rev-vdW-DF2 gives CHCHCHC(CH)CHC on Ru(0001) a net Bader charge on the adsorbate of -1.41 e, a work function change on adsorption (one adsorbate per 1.02 nm²) of -0.74 eV and a highest harmonic wavenumber of the adsorbate of 3058 cm-1.